Computed values

Zr₁₀Ge₇ (zirconium germanide) (P3̄1m, no. 162); PET-OMat-S (machine-learned potential); C44: 57.27 GPa; Poisson's ratio from the Hill-averaged bulk and shear moduli: 0.260; polycrystalline P-wave velocity: 5.368 km s⁻¹; transverse wave speed c_T in a polycrystalline solid: 3.059 km s⁻¹; Θ_D (elastic): 375.1 K